DFT results

Formula	Space group	Case	Theory	Remark	Result
MoC	P-6m2	Ti on Mo's site, rich limits set by the pure elements or spontaneous vacancies, ignoring other compounds	RPBE on r²SCAN geometries	not checked against measurements	dissolution energy of Ti from bulk Ti (Mo-rich) 0.07 eV; dissolution energy of Ti from bulk Ti (C-rich) -0.30 eV
aqueous cleavage of the Si-O bond of Si(OH)3-OB(OH)2 (a cluster model of borosilicate glass) by HF with HCl	-	3 extra explicit H2O, [preassociated etchant] = 1 M, associative mechanism	PBE0-D3(BJ)/SMD//B3LYP-D4	this method missed its lab check; the change with temperature is unreliable	log10 k (Eyring, per bond, k in s⁻¹, 80 °C, 1 M preassociated etchant) 3.1